* Ni3Au (space group I4/mmm), Li substituting for Ni (site 1 of 2), 4.17% Li: DFT-PBEsol DOS within ~0.4 eV of EF 1.452 states/eV per atom, spin polarisation near the Fermi level -56.62 %, largest local magnetic moment (spin contribution) 0.562 μ_B